crystal & case & theory & remark & result \\
\hline
low-density a-InGaZnO4 (ρ = 5.53 g/cm³) & O atom (bonded to 2 In and 1 Ga at 1.84 to 2.11 Å), defect-free, quenched sample 8 & LAK on r2SCAN geometries & such values missed their lab check; a learned potential made the glass & quadrupole coupling C_Q of ¹⁷O 4.94 MHz \\
non-crystalline Ga-Zn oxide of metal composition Ga:Zn = 1:5 & O atom (bonded to 2 Ga and 2 Zn; 3.46 Å from the defect) at an O vacancy (charge +2; the missing O was bonded to 1 Ga and 2 Zn; nearest metals Zn at 2.0 Å, Ga at 2.0 Å, Zn at 2.5 Å, Zn at 3.2 Å and Ga at 3.2 Å) & HSE06 on r2SCAN geometries & such values missed their lab check; a learned potential made the glass & quadrupole coupling C_Q of ¹⁷O -2.30 MHz \\
pair of neutral Br and Xe atoms in vacuum & lowest electronic state found, classical scattering by the repulsive part of the potential, by centre-of-mass energy & scalar-relativistic PBE0 & not checked against measurements & momentum-transfer cross section (at 100 eV) 5.59 Å²; momentum-transfer cross section (at 300 eV) 3.39 Å²; momentum-transfer cross section (at 1000 eV) 1.83 Å²; momentum-transfer cross section (at 3000 eV) 0.952 Å² \\
gaseous ZnH(NiPr2) & name: (diisopropylamido)hydridozinc & ωB97M-V//ωB97X-D3(BJ) & - & N 2p share of the orbital emptied by vertical ionization 76 %; C 2p share of the orbital emptied by vertical ionization 10 %; H 1s share of the orbital emptied by vertical ionization 8 %; share of the orbital emptied by vertical ionization that lies outside the free atoms' occupied shells 4 %; root-mean-square radius of the orbital emptied by vertical ionization 1.6 Å \\
amorphous SiO2 with 4.1 F per nm² & ligand transfer F* + Si(CH3)4 → CH3* + SiF(CH3)3, which hands CH3 to a top Si atom (originally bonded to 3 O and 1 F), 1.45 nm² cell & r2SCAN+rVV10 & not checked against measurements; one patch of a glass that a learned potential made & adsorption energy before reaction (negative if bound) -0.48 eV; reaction energy (from the separated reactants to the separated products) -0.22 eV; reaction energy (from the separated reactants to the adsorbed products, before desorption) -0.53 eV; desorption energy of the gaseous product 0.31 eV \\
antipolar orthorhombic (Pbca) Hf0.5Zr0.5O2 doped with 6.25 cat.% Ce & stress-free, one quasi-random Hf15Zr15Ce2O64 cell & LDA & - & shortest edge of the pseudocubic cell 4.998 Å; middle edge of the pseudocubic cell 5.043 Å; longest edge of the pseudocubic cell 5.210 Å \\
zincite (ZnO) & nitrogen–hydrogen complex (N_{O}–H_{i}), charge +1, spin 1/2, about Cs symmetry, nucleus: O with 4 Zn at 1.96 to 1.98 Å, 3.22 Å from the atom with the most spin, mean of 2 alike & r2SCAN on HSE06 geometries & - & quadrupole coupling eQVzz/h of ¹⁷O -0.59 MHz; net spin on the atom (in its Voronoi cell) 0.031 electrons \\
gas-phase reaction MoOCl4 + HOSiH2OSiH2OH → MoO(OSiH2OSiH2OH)Cl3 + HCl & second reactant: a molecular model of a pair of neighbouring silanols; surface modeled: silica & transition-state theory with Eckart tunneling on ωB97M-V//ωB97X-D3(BJ) & not checked against measurements; a proton relay through the neighboring OH wasn't searched, and can be far lower & log10 of the rate constant in cm³ molecule⁻¹ s⁻¹ (100 °C, high-pressure limit) -16.7; log10 of the rate constant in cm³ molecule⁻¹ s⁻¹ (200 °C, high-pressure limit) -16.5; log10 of the rate constant in cm³ molecule⁻¹ s⁻¹ (300 °C, high-pressure limit) -16.4; log10 of the rate constant in cm³ molecule⁻¹ s⁻¹ (400 °C, high-pressure limit) -16.3 \\